Computed values

At the r2SCAN on HSE06 geometries level, Mg at the Sn position (Mg_Sn) in rutile SnO2 (charge 0, spin 1, about C2v symmetry, nucleus: Sn with 6 O at 2.03 to 2.08 Å, 3.58 Å from the atom with the most spin, mean of 4 alike) shows a site spin magnetisation (Voronoi-cell integration) of -0.001 electrons.
According to rev-vdW-DF2, atomic H on the Ni/Si-terminated NiSi(111) surface (axes b < a < c, 1.3 H atoms/nm², most stable site) has a lowest of the three vibrational frequencies of H (host atoms fixed) of 544 cm-1, a vibrational wavenumber of H in the frozen host (intermediate mode of three) of 565 cm-1 and a wavenumber ν̃ of the highest of three localised hydrogen vibrations in a static lattice of 2037 cm-1.
According to PBE0-D3(BJ)//ωB97X-D3(BJ), the gas-phase dissociative electron attachment e⁻ + Sb(NH2) → Sb⁻ + NH2 (remark: not checked against measurements; a ground state's spin is unsure) has a thermochemical onset at 0 K of 1.30 eV.
According to rev-vdW-DF2, an ordered monolayer of the phosphonic acid C12H11O3P (R-PO(OH)2 → RPO3H* + H*, R = biphenyl-4-yl, H* on a surface anion) on clean anatase TiO2(101) surface (3.45 molecules per nm², 2 per cell) (remark: not checked against measurements) has a grafting energy per molecule from the vapour onto the ungrafted surface (favourable when negative) of -2.77 eV and a reaction energy per unit area relative to the uncoated surface and gas-phase molecules (negative = favorable) of -9.6 eV/nm².
According to optB88-vdW//r2SCAN+rVV10, the reaction [CH3O3S]* + HfCp(NMe2)3 → NMe2* + [CH3O3S]Hf(C5H5)(NMe2)2 (HfCp(NMe2)3 = (cyclopentadienyl)tris(dimethylamido)hafnium) at a full inhibitor layer of methanesulfonic acid (bound by MeSO3H + OH* → CH3SO3* + H2O; 3.4 per nm²) on amorphous SiO2 surface bearing 4.1 OH groups per nm² (1.45 nm² cell) (remark: not checked against measurements; one patch of a glass that a learned potential made; the slab has a lower form) has a reaction energy with the products still adsorbed, referenced to the separated reactants of -1.67 eV and a reaction energy from the separated reactants to the separated products of -0.47 eV.
At the rev-vdW-DF2 level, the reaction AlHF* → AlF* + H* on Al/Co-terminated CoAl(110) (remark: this method missed its lab check) shows an E_TS − E_IS, with the adsorbed reactant as initial state of 0.01 eV.
At the r2SCAN+rVV10 level, H2 adsorbed on amorphous Al2O3 slab with a surface OH density of 7.2 nm⁻² bearing the O-Ru(CO)3(tmm·H)* species from addition of Ru(tmm)(CO)3 to O-H* (1.11 nm² cell) (remark: not checked against measurements; one patch of a glass that a learned potential made; the precursor's own reaction is doubtful; the slab has a lower form) shows a molecular adsorption energy (negative if bound) of -0.12 eV.
According to r2SCAN-D4//ωB97X-D3(BJ), the gas-phase dissociation AuMe(PMe3) → AuMe + PMe3 (remark: not checked against measurements) has a dissociation energy at 0 K of 2.08 eV.
At the transition-state theory on r2SCAN-D4//PBE0-D3(BJ) level, the gas-phase reaction Rh(hfac)(CO)2 + H2 → RhH(CO)2 + Hhfac (hfac: hexafluoroacetylacetonato) (remark: not checked against measurements; the saddle lies below the separated products; oxidative addition wasn't searched) shows a log10(k′/s⁻¹), with k′ the pseudo-first-order rate constant at 100 Pa co-reactant and 200 °C of -7.5, a log10(k′/s⁻¹), with k′ the pseudo-first-order rate constant at 100 Pa co-reactant and 300 °C of -4.5 and a log10(k′/s⁻¹), with k′ the pseudo-first-order rate constant at 100 Pa co-reactant and 400 °C of -3.1.
At the RPBE on rescaled PBEsol geometries level, a free-standing wire, 0.46 nm across and running along [2-1-10], of hexagonal Co (P6_3/mmc, no. 194) (4 atoms per repeat) shows a max. site magnetic moment of 1.87 μ_B, a minimum atomic magnetic moment m_min (negative when opposite to the largest moment) of 1.85 μ_B and a summed site magnetic moments Σm_i per 4-atom cell of 7.44 μ_B.
At the r2SCAN+rVV10 level, Cl2 adsorbed on β-Si3N4(0001) with 6.0 NH2 and 6.0 NH per nm² (coverage 0.67 per nm², intact) shows a surface distortion energy of 0.34 eV, an adsorbate contribution to the deformation energy of 0.33 eV, an interaction energy between the distorted adsorbate and distorted surface of -1.41 eV, a ΔE_c,nl on adsorption (nonlocal dispersion term) of -0.20 eV, a ΔE_ZPE on adsorption of 0.03 eV and a top harmonic vibrational wavenumber of the adsorbate of 314 cm-1.
At the r2SCAN level, an In atom (neighbours O at 2.08, 2.08, 2.09, 2.12 and 2.28 Å; nearest metal Ga at 3.00 Å; 2.53 Å from the defect) at an O vacancy holding two H (charge +1; as two H on metals; the missing O was bonded to 3 In and 1 Zn; nearest metals Zn at 1.7 Å, In at 2.3 Å, In at 2.3 Å, In at 2.5 Å and Zn at 3.0 Å) in amorphous InGaZnO4 (remark: a learned potential made the glass; the structure isn't a minimum in HSE06; this form is never the stable one in HSE06) shows a s contribution to the local spin moment in the PAW sphere of -0.001 electrons, a p-projected spin density integrated over the atomic PAW sphere of 0.000 electrons and a spin-up minus spin-down d occupation in the atom's PAW sphere of 0.001 electrons.
At the r2SCAN+rVV10//rev-vdW-DF2 level, Ru(C2H5)Cl(CO)3(ads) → Ru(C2H4)Cl(CO)3(ads) + H(ads) on the Ru(0001) surface (remark: this method puts whole depositions too far uphill; a ligand is bound by another atom than usual) shows a surface reaction energy ΔE, each adsorbate in its own cell of -0.78 eV.
According to PBE0-D3(BJ)/SMD//B3LYP-D4, the cleavage of the Si–Si bond in the Si cluster model SiH(SiH3)2-SiH3 by aqueous HF2⁻ (3 further explicit waters, etchant at 1 mol/L, associative path) (remark: this method missed its lab check; the change with temperature is unreliable) has a base-10 logarithm of the per-bond Eyring rate in s⁻¹ at 80 °C and an etchant concentration of 1 mol L⁻¹ of -6.3.
At the B3LYP-D4/C-PCM level, the first intermediate in the aqueous cleavage of the Si-O bond of Si(NH2)3-OSiH3 (a cluster model of silicon oxynitride) by HF with H3O⁺ (3 further explicit waters, etchant at 1 mol/L, its parts already together, associative path; at this point: adduct) shows a d(Si–O) for the bond to the leaving group of 1.671 Å, a Si–F bond distance (new bond) of 1.737 Å and an angle between the newly bound group and the leaving group at the reaction center of 93 °.
At the HISS + one-dimensional multiphonon theory with HSE06 coupling level, a pair made of substitutional As and substitutional C (As_Si–C_Si) in diamond cubic Si (Fd-3m, no. 227) (net spin 0 μB at charge +1 and 1 μB at charge 0) (remark: the pair isn't bound at some charges; from an extrapolated curve; near or past the s-wave limit, so it only shows fast capture; such values missed their lab check badly, and real capture can be far faster) shows an electron trapping cross-section at 300 K, direct multiphonon mechanism, trap charge +1 before capture of 2.9e-13 cm².
At the r2SCAN+rVV10 level, single In atom on freestanding pristine monolayer 1T-HfS2 (remark: this method missed its lab check) shows an E_b at the lowest-energy site, relative to the free atom (positive = bound) of 2.23 eV and a formation energy at the most stable site, referenced to bulk In of 0.41 eV.
At the HSE06 (relaxed in HSE06) level, nitrogen substituting for oxygen in amorphous indium gallium zinc oxide (In:Ga:Zn = 3:1:2) (at an O site originally bonded to Ga at 1.88 Å, Zn at 1.98 Å, In at 2.11 Å, In at 2.27 Å) (remark: a learned potential made the glass; not checked against measurements, and a related check on crystals missed; one site in one model; may include the glass's own relaxation) shows a (+1/-1) level relative to the valence band maximum of 1.27 eV.
At the LAK level, epsilon-Ti2N (P42/mnm) (remark: not checked against measurements) shows a total Fermi surface area, summed over both spins of 23.8 Å⁻², an average Fermi velocity of 4.22 ×10⁵ m/s and a density of states at the Fermi level of 0.444 states/(eV atom).
At the harmonic transition-state theory on RPBE//rev-vdW-DF2 level, the elementary step MoO(C6H6)* + * → MoO* + C6H6* on Mo(111) (remark: no saddle, as the path falls straight to the products) shows a log10 k_fwd (s⁻¹) at 200 °C of 6.7, a log10 k_fwd (s⁻¹) at 300 °C of 7.9, a log10 k_fwd (s⁻¹) at 400 °C of 8.7 and a log10 of the reverse rate coefficient in s⁻¹ per surface site at 300 °C, for unit coverages of the reacting species of 9.0.
According to r2SCAN, an ordered alloy with Sc substituting for 1 of 8 Ga atoms in GaAs (F-43m, no. 216) (neutral Ga7ScAs8 cell of symmetry F-43m, in tension along [111], other stresses relaxed) has a shortest Ga–As bond length at peak stress among bonds present in the unstrained crystal of 2.44 Å, a d_max(Ga–As) at peak stress over pairs that are neighbors at zero strain of 2.93 Å, a shortest Sc–As bond length at peak stress among bonds present in the unstrained crystal of 2.62 Å and a d_max(Sc–As) at peak stress over pairs that are neighbors at zero strain of 2.75 Å.
According to rev-vdW-DF2, AlI4 adsorbed on Al-terminated γ-TiAl(110) has a shortest bond between an Al atom of the adsorbate and an Al atom of the surface of 2.73 Å, a minimum bond length from adsorbed-species aluminum to surface titanium of 2.87 Å, a minimum bond length from adsorbed-species iodine to surface aluminum of 2.85 Å, a minimum bond length from adsorbed-species iodine to surface titanium of 3.15 Å and a maximum Al-I bond length within the adsorbate of 2.99 Å.
At the rev-vdW-DF2 level, AlHCl* → AlH* + Cl* on the Al-terminated θ-CuAl2(001) surface (remark: this method missed its lab check) shows an E_TS − E_IS, with the adsorbed reactant as initial state of 0.39 eV.
At the detailed balance with unit sticking on optB88-vdW//rev-vdW-DF2 level, Al(N(CH3)2)2Cl adsorbed on the Al-terminated RuAl(100) surface (remark: the same calculation in rev-vdW-DF2 missed its lab check on binding energies) shows a log10(k_d/s⁻¹) for desorption at 200 °C of -13.7, a log10(k_d/s⁻¹) for desorption at 300 °C of -7.8 and a log10(k_d/s⁻¹) for desorption at 400 °C of -3.7.